DFT results

We ran r2SCAN on r2SCAN+rVV10 geometries on free-standing Al2O3(001) (θ parent phase, C2/m, thickness of 4 cation layers) (Miller indices referred to a 11.8 × 2.9 × 5.6 Å cell, clean surface) (remark: not checked against measurements) and found that its energy of the crystal that it was cut from relative to the bulk α (corundum, R-3c) phase is 54.6 meV per cation.